DFT results

Calculations on 1 µm of AlGaAs2, doped to 1e15 cm⁻³ with PBEsol yield a ΔE vs. binaries of 4.4 meV atom⁻¹. Calculations on GaIn3As3Sb (ε = −2%) with PBEsol yield a ΔE vs. binaries of 36.0 meV atom⁻¹. With PBEsol, we obtain for In4AsP2Sb (ε = −1.3%) a ΔE vs. binaries of 35.6 meV atom⁻¹. Calculations on a 1 µm layer of doped (1 × 10¹⁵/cm³) GeSi with PBEsol yield a ΔE vs. binaries of 14.4 meV atom⁻¹. Calculations on GaInSb2 (ε = −1.5%) with PBEsol yield a ΔE vs. binaries of 15.6 meV atom⁻¹. With PBEsol, we obtain for GaSb a ΔE vs. binaries of 0.0 meV atom⁻¹. Calculations on AlIn3Sb4 (ε = +1.15%) with PBEsol yield a ΔE vs. binaries of 4.7 meV atom⁻¹. Calculations on a 20 µm, 2 × 10¹⁵ cm⁻³ doped 4H-BP epilayer with PBEsol yield a ΔE vs. binaries of 2.0 meV atom⁻¹. With PBEsol, we obtain for a 1 µm layer of doped (2 × 10¹⁵/cm³) GaAs a ΔE vs. binaries of 0.0 meV atom⁻¹. Calculations on a 10 µm, 8 × 10¹⁵ cm⁻³ doped 4H-Al3GaN4 epilayer with PBEsol yield a ΔE vs. binaries of 12.8 meV atom⁻¹. With PBEsol, we obtain for 3C-AlGa3N4 (thickness 7 µm, doping 1e16 cm⁻³) a ΔE vs. binaries of 11.9 meV atom⁻¹. Calculations on hexagonal (2H) GaN of thickness 7 µm and dopant concentration 1·10¹⁶ cm⁻³ with PBEsol yield a ΔE vs. binaries of 0.0 meV atom⁻¹. Calculations on a 0.5 µm layer of doped (1 × 10¹⁵/cm³) AlInAs2 with PBEsol yield a ΔE vs. binaries of 10.8 meV atom⁻¹. With PBEsol, we obtain for a 1.15 µm layer of doped (1 × 10¹⁵/cm³) AlGaSb2 a ΔE vs. binaries of 4.2 meV atom⁻¹. Calculations on 20 µm of 2H-Al3InN4, doped to 4e15 cm⁻³ with PBEsol yield a ΔE vs. binaries of 61.5 meV atom⁻¹. Calculations on Ga3InAs4 (ε = +1.7%) with PBEsol yield a ΔE vs. binaries of 17.3 meV atom⁻¹. With PBEsol, we obtain for a 1.55 µm layer of doped (1 × 10¹⁵/cm³) InP a ΔE vs. binaries of 0.0 meV atom⁻¹. Calculations on GaIn3Sb4 (ε = −1.2%) with PBEsol yield a ΔE vs. binaries of 10.3 meV atom⁻¹. With PBEsol, we obtain for Ga2In2As3P at +1.4% strain a ΔE vs. binaries of 36.4 meV atom⁻¹. Calculations on a 1.4 µm layer of doped (1 × 10¹⁵/cm³) Al3GaAs3P with PBEsol yield a ΔE vs. binaries of 11.5 meV atom⁻¹. With PBEsol, we obtain for AlGaIn2Sb4 (ε = −2%) a ΔE vs. binaries of 12.2 meV atom⁻¹. With PBEsol, we obtain for hexagonal (2H) AlGaN2 of thickness 20 µm and dopant concentration 2.4·10¹⁶ cm⁻³ a ΔE vs. binaries of 7.9 meV atom⁻¹. Calculations on In2PSb (ε = +0.6%) with PBEsol yield a ΔE vs. binaries of 49.7 meV atom⁻¹. Calculations on a 1.5 µm layer of doped (1 × 10¹⁵/cm³) Al3InAs4 with PBEsol yield a ΔE vs. binaries of 8.6 meV atom⁻¹. Calculations on hexagonal (2H) SiC of thickness 7 µm and dopant concentration 1·10¹⁶ cm⁻³ with PBEsol yield a ΔE vs. binaries of 0.6 meV atom⁻¹. Calculations on a 20-µm-thick zinc-blende AlN drift layer with a doping concentration of 4×10¹⁵ cm⁻³ with PBEsol yield a ΔE vs. binaries of 22.7 meV atom⁻¹. Calculations on GaIn3As4 (ε = −2%) with PBEsol yield a ΔE vs. binaries of 13.2 meV atom⁻¹. With PBEsol, we obtain for a 1.25 µm layer of doped (1 × 10¹⁵/cm³) AlGa3As3P a ΔE vs. binaries of 18.3 meV atom⁻¹. With PBEsol, we obtain for 0.95 µm of AlInP2, doped to 1e15 cm⁻³ a ΔE vs. binaries of 10.8 meV atom⁻¹. With PBEsol, we obtain for a 0.9-micron Ga2AsP layer with 1.5E16/cm³ doping a ΔE vs. binaries of 8.4 meV atom⁻¹. With PBEsol, we obtain for Ga3InAs2Sb2 (ε = +2%) a ΔE vs. binaries of 53.0 meV atom⁻¹. With PBEsol, we obtain for a 1.15 µm layer of doped (1 × 10¹⁵/cm³) Al2Ga2As3P a ΔE vs. binaries of 16.0 meV atom⁻¹.